Computed values

an O vacancy near the interface of orthorhombic HfO2(100) on amorphous SiO2, 4.5 Å into the orthorhombic HfO2 from interface 1, at a site bonded to 3 Hf | HSE (remark: one site in one model; a metastable level; this method missed its lab check) | E(0/-1) − E$_v$, orthorhombic HfO$_2$ 5.50 eV | trap depth ε(0/-1) below the o-HfO$_2$ CBM 0.53 eV | 0/-1 trap level above the valence band edge of amorphous SiO$_2$ 6.08 eV | thermodynamic transition level (0/-1), energy below the conduction band minimum of amorphous SiO$_2$ 1.39 eV | E(-1/-2) − E$_v$, orthorhombic HfO$_2$ 5.18 eV | trap depth ε(-1/-2) below the o-HfO$_2$ CBM 0.85 eV
missing oxygen atom near the interface of o-HfO$_2$(100) on a-Al$_2$O$_3$, 5.9 Å into the orthorhombic HfO2 from interface 1, at a site bonded to 3 Hf | HISS (remark: one site in one model; the same calculation in HSE06 missed its lab check) | E(0/-2) − E$_v$, orthorhombic HfO$_2$ 5.99 eV